DFT results

DFT-PBE predicts that K2PtCl6-type Rb2TiCl6 has a frequency of the lowest Γ-point optical mode (negative values denote imaginary frequencies) of 23.16 cm⁻¹, an average high-frequency dielectric constant of 3.079, a polarization-averaged long-wavelength refractive index of 1.755 and a n_e − n_o of 0.000. r²SCAN+rVV10 gives SiC in P-6m2, hexagonal a frequency of the lowest Γ-point optical mode (negative values denote imaginary frequencies) of 63.11 cm⁻¹.